formula; space group; system; method; result
Ni₇Mo; Fm3̄m, #225; -; r²SCAN; "density of states within about 0.2 eV of the Fermi energy 1.034 states/eV per atom; DOS spin polarization near EF -33.27 %; largest on-site spin moment 0.909 Bohr magnetons"
PdNi6Ag3Sn2; P-3m1; -; vdW-DF; density of states within about 0.4 eV of the Fermi energy 0.793 states/eV per atom
disilicon dinitride oxide; Cmc2₁, #36; +1.2% shear, axes [100] and [010]; GGA-PBEsol; "directionally averaged hole effective mass (harmonic mean) 2.327 m0; strain energy Es 0.392 meV per atom; shear stress σs 0.873 GPa"
TaNi7; C2/m; spins alternating (010) planes; r²SCAN; net magnetic moment μ 0.00 μB per atom